First-principles data

crystal	space group	case	method	remark	result
Ba6Ni5O15	R32	temperature: 300	r²SCAN+U	without scattering by spins	largest principal value of the r2SCAN+U BTE lattice thermal conductivity tensor at room temperature 2.55 W m-1 K-1; average lattice thermal conductivity of the isotopically pure crystal at room temperature (BTE, r2SCAN+U) 2.13 W m-1 K-1; r2SCAN+U phonon thermal conductivity in the a direction at room temperature from Boltzmann transport theory 1.90 W m-1 K-1; κ_lat,b (300 K, BTE, r²SCAN+U) 1.90 W m-1 K-1; c-axis lattice thermal conductivity at room temperature from the Boltzmann transport equation with r2SCAN+U 2.55 W m-1 K-1
CuKO2	Cmcm	temperature: 300	r²SCAN+U	-	largest principal value of the r2SCAN+U BTE lattice thermal conductivity tensor at room temperature 13.25 W m-1 K-1; average lattice thermal conductivity of the isotopically pure crystal at room temperature (BTE, r2SCAN+U) 6.31 W m-1 K-1; r2SCAN+U BTE 4ph share of heat-carrying phonon scattering at room temperature 15.3 %; MFP above which phonons contribute half of κL at room temperature from the Boltzmann transport equation with r²SCAN+U 8.2 nm; r2SCAN+U phonon thermal conductivity in the a direction at room temperature from Boltzmann transport theory 2.06 W m-1 K-1; κ_lat,b (300 K, BTE, r²SCAN+U) 3.36 W m-1 K-1
Mg3Mn3Ni2O8	R-3m	temperature: 300	r²SCAN+U	without scattering by spins	largest principal value of the r2SCAN+U BTE lattice thermal conductivity tensor at room temperature 11.97 W m-1 K-1; average lattice thermal conductivity of the isotopically pure crystal at room temperature (BTE, r2SCAN+U) 11.97 W m-1 K-1; r2SCAN+U phonon thermal conductivity in the a direction at room temperature from Boltzmann transport theory 11.97 W m-1 K-1; κ_lat,b (300 K, BTE, r²SCAN+U) 11.97 W m-1 K-1; c-axis lattice thermal conductivity at room temperature from the Boltzmann transport equation with r2SCAN+U 11.66 W m-1 K-1
CuLiO2	C2/m	temperature: 300	r²SCAN+U	-	largest principal value of the r2SCAN+U BTE lattice thermal conductivity tensor at room temperature 34.56 W m-1 K-1; average lattice thermal conductivity of the isotopically pure crystal at room temperature (BTE, r2SCAN+U) 16.22 W m-1 K-1; r2SCAN+U BTE 4ph share of heat-carrying phonon scattering at room temperature 15.8 %; MFP above which phonons contribute half of κL at room temperature from the Boltzmann transport equation with r²SCAN+U 16.9 nm; r2SCAN+U phonon thermal conductivity in the a direction at room temperature from Boltzmann transport theory 6.22 W m-1 K-1; κ_lat,b (300 K, BTE, r²SCAN+U) 34.56 W m-1 K-1